Simulation summary

We ran our DFT code (PBE) on the Pd Σ11(113) GB with Zr solute and found that its γ_GB is 0.265 J m-2, its GB segregation energy is -0.100 eV per solute, its E_seg of the least bound solute is -0.100 eV and its expansion normal to the grain boundary is 0.622 Å. When a (101) slab of Ga1 Li1 N4 Si2 in I4̄ is calculated with r2SCAN (remark: may be polar), the γ_surf is 2.50 J m-2. When tetragonal bismuth chloride oxide is calculated with r²SCAN+rVV10, the effective mass of electrons is 0.37 m₀. When TiN on 2.1 nm HfO2 and 0.5 nm SiO2, cap plane with 1 Y, oxygen plane with 1 N, contact plane with 4 Hf, second plane with 2 vacant is calculated with PBE, the interfacial work of separation is 5.84 J m-2. When intermetallic CsHf₃Pd₅ in Amm2 is calculated with r²SCAN+rVV10, the magnetic moment per atom is 0.00 μB/atom. We ran r²SCAN+rVV10 on gallium oxychloride in Pmmn and found that its mean atomic volume is 15.9 A^3/atom. When Zn3WCl12 in P-31m is calculated with rev-vdW-DF2, the E_f is -1.16 eV per atom. We ran r²SCAN+rVV10 on La4Sn in I4/m and found that its magnetic moment per atom is 0.00 μB/atom. We ran VASP (PBE+U) on Hg in Al11Ga22In3N36 and found that its activation energy for hole capture is 0.256 eV and its coefficient of radiative electron capture is 0.253 10⁻¹³ cm³/s. We ran r2SCAN on zinc gallate spinel and found that its calculated minimum vertical gap between the valence and conduction bands is 3.42 eV. We ran our DFT code (PBEsol) on Si: the Si(001) surface with 2 F and 1 Si added, structure edd84a and found that its net change in energy since the start is 0.17 eV. We ran vdW-DF3-opt2 on LaThI₆ (lanthanum thorium iodide) in R3 and found that its mean atomic volume is 43.2 A^3/atom. When Cl1 F1 Zr1 in R3̄m is calculated with HSE06+D3, the mean atomic volume is 16.5 A^3/atom. When Ca in 10 nm of Ga18In18N36 is calculated with HSE06 configuration-coordinate curves, the capture barrier for electrons is 0.212 eV. We ran effective-mass theory with HSE06 parameters and dopant level, in ionisation statistics on +0.315%-strained GaAs with Ge impurities at a density of 1.3×10¹⁴ cm⁻³ and found that its carrier freeze-out point is 47.5 K. When the (111) surface of L12 La3In in Pm-3m is calculated with r2SCAN, the γ_surf is 0.78 J m-2.